Q: What does r2SCAN meta-GGA give for the Nb(Zr)-O(i) complex in baddeleyite (zirconium oxide) (most stable configuration of each charge state) (remark: the supercell may bias an open shell's anisotropy; not checked against measurements)?
A: The strain derivative of the defect formation energy, dE_f/dε, for biaxial tension in the (001) plane, q = -2, E_F at the VBM is 54 meV/% and the ∂E_form/∂ε for [100] uniaxial loading with free lateral relaxation, tensile strain positive, charge -2, Fermi energy at the VBM is 0 meV/%.

Task: estimate the PBE0-D3(BJ) on r2SCAN+rVV10 geometries result for the reaction Hf-O + HCl → Hf-Cl + H-O of one molecule with one Hf-O bond in amorphous Hf2Si2O5N2 (at one 1.96 Å bond picked for a low product, with the attacked Hf bonded to 6 O, and the leaving O to 2 Hf at an angle of 147° to the bond) (remark: the same calculation in r2SCAN+rVV10 missed its lab check on reaction energies; a learned potential made the glass; other bonds change too; the search is unsure in glasses with a metal; the molecule splits at another bond first; the attacked bond doesn't fully break).
Answer: overall reaction energy from the free gas molecule and guest-free glass to the product (negative if downhill) -1.89 eV

Q: What does HSE06 hybrid DFT give for missing O atom near the interface of amorphous ZrO2 with amorphous Al2O3 (distance to interface 1 = 0.1 Å, in a-Al2O3, nearest neighbors 2 × Al, 1 × Zr) (remark: one site in one model; this method missed its lab check)?
A: The Fermi contact coupling of 91Zr at the atom carrying the most spin, charge state +1 is -186.5 MHz.

Q: What does HISS give for a P vacancy near the interface of Al2O3 on In-terminated InP(001) (4.9 Å into the InP from interface 2, the lower cation-terminated (001) face of InP against Al2O3, at a site bonded to 4 In, Fermi level at the VBM of InP, against black P) (remark: one site in one model; not checked against measurements)?
A: The formation energy for a defect charge of +3 is 1.03 eV, the formation energy for a defect charge of +2 is 1.68 eV, the formation energy for a defect charge of +1 is 2.04 eV, the formation energy for a defect charge of 0 is 3.41 eV and the formation energy for a defect charge of -1 is 4.66 eV.

Q: What does harmonic transition-state theory on optB88-vdW//rev-vdW-DF2 give for the reaction Ir(cyclo[CCH2CH2CHCHCH2CH2CH])(MeCp)* → Ir(MeCp)* + cyclo[CCH2CH2CHCHCH2CH2CH]* on Ir(100) (remark: the same calculation in rev-vdW-DF2 missed its lab check on barriers; an adsorbate's ring lies on the surface, and has nearly left its metal; a much lower path may exist; no saddle, and the path may rise further)?
A: The log10(k_f/s⁻¹) at 200 °C is 3.4, the log10(k_f/s⁻¹) at 300 °C is 5.2 and the log10(k_f/s⁻¹) at 400 °C is 6.5.

Q: What does ωB97X-D3(BJ) give for the reactant complex of the gas-phase abstraction Al(CH3CH(CH3)O)(CH3)2 + F → Al(CH3CH(CH3)O)(CH2)(CH3) + HF (spin doublet)?
A: The C–H separation for the bond that undergoes scission in the reaction is 1.09 Å, the MBO(C–H) for the bond broken during the reaction is 0.94, the F–H separation for the bond created by the reaction is 2.93 Å and the Mayer bond index of the F-H bond that the reaction creates is 0.00.

Q: What does detailed balance with unit sticking on optB88-vdW//rev-vdW-DF2 give for Ni(dmap)2 adsorbed on Al-terminated Ni2Al3(10-11) (dmap: 1-dimethylamino-2-propoxide) (remark: the same calculation in rev-vdW-DF2 missed its lab check on binding energies)?
A: The log10 k_des (s⁻¹) at 200 °C is -40.0, the log10 k_des (s⁻¹) at 300 °C is -29.8 and the log10 k_des (s⁻¹) at 400 °C is -22.6.

Task: estimate the RPBE//rev-vdW-DF2 result for SiH(CH3)3 adsorbed on CH3-precovered Ru(0001) with 5.9 CH3 per nm² (simulation cell of 1.02 nm² in the surface plane) (remark: the same calculation in rev-vdW-DF2 missed its lab check on clean surfaces; an adsorbed state may be short-lived).
Answer: ΔE_ads (negative for stable adsorption) 0.40 eV

Task: estimate the r2SCAN meta-GGA result for the Li(Ga)-Sn(Ga) complex in hexagonal gallium(III) nitride (charge -1, Cs symmetry, local vibrational mode: the 6th highest of 9, mainly a stretch of N-Li, in a phonon gap).
Answer: mode kinetic energy fraction on the smaller contributor of 2 nearby Ga atoms 0.02 and tilt of the defect Li atom's oscillation direction away from the c-axis 4 degrees

Task: estimate the HSE06-D3(BJ)//r2SCAN+rVV10 result for the ligand transfer F* + SiCl4 → Cl* + SiFCl3, which hands Cl to the added Zn atom (originally bonded to 5 F) on ZnF2(110) with one added ZnF2 unit (lateral cell area of 1.65 nm²) (remark: not checked against measurements).
Answer: ΔE_ads before reaction (negative if bound) -0.74 eV, E(adsorbed products) − E(separated reactants) -1.46 eV and energy of reaction from isolated reactants to desorbed products, with the surface in its most stable structure found -0.96 eV

Task: estimate the rev-vdW-DF2 with HSE06 band edges result for the point defect Ni(i) in Al4Sb3As [P-43m, no. 215] (atomically ordered alloy, each species in equilibrium with its pure elemental phase) (remark: a lower state may be missing; not checked against measurements).
Answer: energy of defect formation with the Fermi level at the gap centre 1.07 eV and preferred defect charge q with the electron chemical potential at mid-gap 0.00 e

Task: estimate the r2SCAN+rVV10 result for a gain peak (mostly the O-H stretch of hydrogen-bonded OH bonded to Si) in the infrared difference spectrum (after less before, reacting groups only, field normal to the surface, 20 cm-1 line width) of the step O-H* + O-Ru(C5H5)* → (O)2Ru* + CpH (earlier: RuCp2 binds at O-H and loses Cp as CpH) on amorphous SiO2 surface model (OH coverage = 4.1 nm⁻²) (lateral cell size 1.5 nm²) (remark: such values missed their lab check in r2SCAN+rVV10; one small patch, and a learned potential made the glass; the product may have lower forms).
Answer: band position (harmonic approximation) 3696 1/cm

Task: estimate the rev-vdW-DF2 result for a single In-for-Ti substitution 1.0 Å deep in the Si-terminated C49-TiSi2(021) slab (axes a < c < b, In relaxes off the site) (remark: this method missed its lab check on pure metals; the real surface would probably be partly covered by its own adatoms).
Answer: substitution energy of In for Ti (In referenced to gas-phase InH3 minus 3/2 H2, Ti to solid Ti) -0.01 eV

Task: estimate the PBEsol ΔSCF on r2SCAN+rVV10 geometries result for a surface Co atom (bonded to 7 Si, and to Ta of the adsorbate; 0.4 Å below the adsorbate-free surface's top heavy atom) beside intact adsorbed TaF5 on bare CoSi2(111), ending in a Si-Co-Si trilayer (coverage 0.91 per nm²) (remark: its lab check passed, but had no case like this; partly dissociated, with a bond stretched by over 18%).
Answer: Co 2p3/2 binding energy shift relative to the substrate peak 0.34 eV

Task: estimate the PBE0-D4//rev-vdW-DF2 result for solid C4N4S4Si (SMILES S=C=N[Si](N=C=S)(N=C=S)N=C=S) (molecular crystal, space group I41/a, Z = 8 in the primitive cell) (remark: the same calculation in rev-vdW-DF2 missed its lab check on differences between like compounds).
Answer: static sublimation energy without vibrational contributions 122.6 kJ/mol, solid-to-gas enthalpy change at 298 K 118.4 kJ/mol and D4 dispersion contribution to the static sublimation energy 132.1 kJ/mol

Task: estimate the LAK on r2SCAN geometries result for an In atom (bonded to 5 O; to 6 O without the defect; 2.98 Å from the defect) at interstitial H (charge -1; as a hydroxyl; nearest metals In at 2.6 Å, In at 3.0 Å, In at 3.0 Å, In at 3.3 Å and In at 3.3 Å) in amorphous In-Zn oxide (In:Zn = 5:1) (remark: such values missed their lab check, which had only other elements; a learned potential made the glass; the structure isn't a minimum in HSE06; it may ionize in a larger cell; metals trap two of the electrons, and in HSE06 such forms are almost never as stable as charge +1; includes a lasting rearrangement of the glass).
Answer: indium-115 quadrupolar coupling C_Q -308 MHz

Q: What does HSE06 ΔSCF on r2SCAN geometries give for an O atom (of a hydroxyl; neighbours Zn at 2.07 Å (which has 5 O), Zn at 2.07 Å (5 O), Zn at 2.11 Å (4 O); H at 0.969 Å; 0.97 Å from the defect) at interstitial H (charge -1; as a hydroxyl; nearest metals Zn at 2.4 Å, Zn at 2.5 Å, Zn at 2.6 Å, Zn at 2.6 Å and Zn at 2.8 Å) in amorphous Ga-Zn oxide (Ga:Zn = 1:5) (remark: a learned potential made the glass; it may ionize in a larger cell; metals trap two of the electrons, and in HSE06 such forms are almost never as stable as charge +1; includes a lasting rearrangement of the glass; without the cell's charged background, about 0.2 eV higher per unit of positive charge)?
A: The O 1s BE shift vs. mean O BE of the defect-free film is 1.08 eV.

Q: What does r2SCAN meta-GGA give for antipolar orthorhombic (Pbca) Hf0.5Zr0.5O2 with Ge on 3.12% of the cation sites and Ce on 3.12% of the cation sites (stress-free, one quasi-random Hf15Zr15GeCeO64 cell) (remark: not checked against measurements)?
A: The energy relative to the polar orthorhombic Pca2_1 phase is 6.2 meV per formula unit.

Task: estimate the r2SCAN meta-GGA result for In2O3 (cubic, Ia-3) with a substitutional Mo content of 9.5×10²⁰/cm³ (3.12% of In lattice sites) (neutral impurity under periodic boundary conditions, site surrounded by 6 O, site-symmetry group -3, cell held at the undoped r2SCAN lattice, without spin-orbit coupling) (remark: not checked against measurements; another form is close in energy, and other methods may prefer it; dopant states pin the Fermi level, so the carrier count is an estimate).
Answer: Fermi level position above the CBM 0.531 eV

Task: estimate the LAK ΔSCF on r2SCAN geometries result for a Zn atom (neighbours O at 1.91, 1.96, 1.98 and 1.99 Å; nearest metal Zn at 2.71 Å; 2.54 Å from the defect) at interstitial H (charge +1; as a hydroxyl; nearest metals Zn at 2.5 Å, Zn at 2.5 Å, Zn at 2.6 Å, Ga at 3.1 Å and In at 3.6 Å) in amorphous In-Ga-Zn oxide (In:Ga:Zn = 1:3:6) (remark: not checked against measurements; a learned potential made the glass; includes a lasting rearrangement of the glass; without the cell's charged background, about 0.2 eV higher per unit of positive charge).
Answer: Zn 2p BE shift vs. mean Zn BE of the defect-free film 0.45 eV

Task: estimate the GGA-PBEsol result for equiatomic cobalt-iron [Pm-3m, no. 221] (tensile axis ∥ [100], all other σ_ij = 0).
Answer: magnetic moment per 2-atom cell at 11.2% tensile strain 4.34 μB, magnetic moment per 2-atom cell at 12.5% tensile strain 4.31 μB, magnetic moment per 2-atom cell at 13.1% tensile strain 4.3 μB, magnetic moment per 2-atom cell at 13.8% tensile strain 4.28 μB and magnetic moment per 2-atom cell at 15% tensile strain 4.25 μB

Q: What does r2SCAN ΔSCF on r2SCAN+rVV10 geometries give for a Sn atom (in C7H19N2Sn; bonded to 2 N and C, and to 2 O of the surface) of the adsorbed product of the step O-H* + Sn(iPr)(NMe2)3 → O-Sn(iPr)(NMe2)2* + HNMe2 on hydroxylated wz-ZnO(0001) (5.6 μ-OH nm⁻²) (0.92 nm⁻² coverage) (remark: not checked against measurements; the slab has an unscreened polarization field; the product may have lower forms)?
A: The core-level Sn 3d5/2 binding-energy shift (relative to Sn bonded to 3 N and C in gaseous Sn(iPr)(NMe2)3) is -1.79 eV, the initial-state part of the Sn 3d5/2 shift (relative to Sn bonded to 3 N and C in gaseous Sn(iPr)(NMe2)3) is -0.76 eV and the final-state (screening) part of the Sn 3d5/2 shift (relative to Sn bonded to 3 N and C in gaseous Sn(iPr)(NMe2)3) is -1.03 eV.

Q: What does r2SCAN+rVV10 give for the reaction Si-H* + TaCl5 → Si-Cl* + TaHCl4 (ligand's swap with surface hydrogen) on Si(100)-(2×1), with one H on each dimer atom (1.18 nm² cell)?
A: The product bond length r(Si–Cl) for the newly formed bond is 2.08 Å.

Q: What does rev-vdW-DF2 on r2SCAN+rVV10 geometries give for the reaction Ti-O + HCl → Ti-Cl + H-O of one molecule with one Ti-O bond in TiO2 with an amorphous structure (single 1.92 Å bond picked for low TS energy, attacked Ti 5-fold coordinated by O, leaving O 3-fold coordinated by Ti with its other bonds at 101° and 131° to this one) (remark: not checked against measurements; a learned potential made the glass; the search is unsure in glasses with a metal)?
A: The relative energy ΔE of the reactant complex (free gas + empty glass = 0) is 0.42 eV.